DFT results

Task: estimate the PBE+D3(BJ) result for Al6As4BiSb (space group C222).
Answer: directionally averaged hole effective mass (harmonic mean) 0.177 mₑ

Q: What does mBJ give for CaCd3C4O12 (space group P-1)?
A: The directionally averaged hole effective mass (harmonic mean) is 3.040 mₑ.